Calculated properties

formula & space group & system & functional & remark & result & experiment \\
\hline
β-BiFeO3 & Pnma & (100) surface, 5.5 Å film & PBEsol & not the ground state; doubtful & γ_surf 0.6 J m-2 & - \\
cubic MgPtPdGe & F-43m & neutral missing platinum atom (VPt), 32-atom simulation cell & v2-sregTM & - & average DOS within approximately ±0.4 eV of the Fermi level 0.438 states/eV per atom & - \\
(010)-oriented orthorhombic Mg3PtPd surface & Cmcm & 15.9 Å thick & PBEsol & - & average DOS within approximately ±0.2 eV of the Fermi level 0.369 states/eV per atom & - \\
(001)-oriented orthorhombic Ca2MgO3 surface & Immm & 19.5 Å thick & HSE06 & - & CBM depth below vacuum 1.0 eV & - \\
Ti3Ir2Zn3 & P-62m & (10-10) surface, 18.1 Å film & rev-vdW-DF2 & doubtful: it includes the strain energy of another functional's geometry & γ_surf 2.4 J m-2 & - \\
Ag4Cd2Sn2Te7Se & Cm & far pair & PBEsol & - & pair interaction energy E_int (negative values indicate attraction) -0.018 eV & - \\
trigonal Hf2NiCu3Ga2 & P3m1 & neutral missing gallium atom (VGa) (next to 6 Cu), 32-atom simulation cell & rev-vdW-DF2 & - & average DOS within approximately ±0.4 eV of the Fermi level 0.495 states/eV per atom & - \\
(001)-oriented orthorhombic CeAgSi2 surface & Cmcm & 6.2 Å thick & PBEsol & - & avg. NN distance r_NN 2.553 Å; film thickness (nucleus to nucleus) 4.202 Å; shortest interatomic distance 2.326 Å & - \\
cubic SrGeF6 & Fm-3m & - & r2SCAN+rVV10 & - & atomic volume 18 Å³/atom & - \\
(110)-oriented tetragonal RuIr surface & I41/amd & 6.7 Å thick & PBEsol & - & calculated band gap 0.0 eV & - \\
LaAg4In8 & C2/m & Pt substituting for Ag (site 2 of 2), 25% Pt & HSE03 & - & average DOS within approximately ±0.4 eV of the Fermi level 0.289 states/eV per atom & - \\
NiAs-type AlP & - & - & rev-vdW-DF2 & - & average DOS within approximately ±0.4 eV of the Fermi level 0.188 states/eV per atom & - \\
PtSnMoS6 & P312 & sheet, 3 layers & rVV10 & - & CBM depth below vacuum 5.8 eV & - \\
monoclinic Pb8S3Se3Te2 & Pm & neutral missing selenium atom (VSe) (site 1 of 3), 32-atom simulation cell & HSE06 & doubtful: the cells may differ in a second way, such as a distortion that only some of them made, so their differences needn't come from the stated change & calculated largest energy gap near the Fermi level 0.310 eV; calculated gap between the highest occupied and lowest unoccupied levels 0.310 eV & - \\
orthorhombic La2Te3 & Fddd & - & HSE06 & - & a-axis lattice constant 9.317 Å; b-axis length 12.96 Å; c 27.59 Å; theoretical density 5.272 g/cm³; avg. NN distance r_NN 3.216 Å; average distance from Te to its 4 nearest neighbors 3.227 Å & La2Te3 (Th3P4-defect structure, I-43d): density = 6.6 g/cm³ \\
Au3Sn2Sb & - & (110) film, thickness t ≈ 13 Å (ordered-cell indices), Si substitution at the outermost Sn sites & HISS & doubtful & average DOS within approximately ±0.2 eV of the Fermi level 0.331 states/eV per atom & - \\
tetragonal BaCaMg & I4mm & copper incorporated on the magnesium sublattice (CuMg), 1/9 substitution & HSE06 & - & substitutional energy 0.3 eV & - \\
trigonal BaBi2O6 & P-31m & - & mBEEF & - & electron effective mass m* 0.49 mₑ & - \\
orthorhombic Hf2Ti2N & Cmmm & - & optB86b-vdW & - & average DOS within approximately ±0.4 eV of the Fermi level 0.900 states/eV per atom & - \\
rhombohedral Y4Zn3In & R-3m & - & SOGGA & - & average DOS within approximately ±0.4 eV of the Fermi level 0.814 states/eV per atom & - \\
cubic IrCo7 & Fm-3m & neutral missing cobalt atom (VCo) (next to 10 Co and 2 Ir), supercell size: 32 atoms, chemical potential limit: Ir-rich & MACE-MPA-0 (machine-learned potential) & - & defect formation energy 1.8 eV & - \\
Y4AsP2Se & P2/m & Te substituting for Se, 1 in 4 & r2SCAN & - & substitutional energy 1.3 eV & - \\
hexagonal ZrFeSb & P63mc & - & LDA & - & average DOS within approximately ±0.2 eV of the Fermi level 0.782 states/eV per atom; DOS spin polarization near E_F -79.09 %; maximum local spin moment 1.012 μB & - \\
(001)-oriented monoclinic ScSe2 surface & C2/m & 15.7 Å thick & HSE06 & - & calculated minimum direct band gap 1.973 eV & - \\
monoclinic Y2Mn2Ga2B & C2/m & - & LDA & - & average DOS within approximately ±0.4 eV of the Fermi level 0.675 states/eV per atom & - \\
triclinic InTaOBr4 & P1 & neutral missing bromine atom (VBr) (site 1 of 2), relative to the pure elements, supercell of 28 atoms & HSE06 & doubtful: it includes the strain energy of another functional's geometry & defect formation energy 2.4 eV & - \\
trigonal Ni6AuAg3In2 & P3m1 & neutral gold on the indium site (AuIn) (13-fold site), 36-atom simulation cell & BEEF-vdW & - & average DOS within approximately ±0.4 eV of the Fermi level 1.065 states/eV per atom & - \\
PdSi3P2 & P1 & - & PBEsol & - & atomic volume 17 Å³/atom & - \\
trigonal Pd2Ge & P31m & platinum incorporated on the germanium sublattice (PtGe) (site 2 of 2), 1/9 substitution & r2SCAN & doubtful & substitutional energy 1.8 eV & - \\
orthorhombic La2Cu2O5 & Pbam & lead incorporated on the copper sublattice (PbCu), 1/8 substitution & PBEsol & - & average DOS within approximately ±0.4 eV of the Fermi level 0.225 states/eV per atom & - \\
tetragonal Sc3PdNi2 & P4/mmm & - & PET-OMat-S (machine-learned potential) & - & compression modulus 105 GPa & - \\
monoclinic Ba3STeSe & P2/m & - & PBEsol+D3(BJ) & - & enthalpy of formation -2.1 eV atom⁻¹ & - \\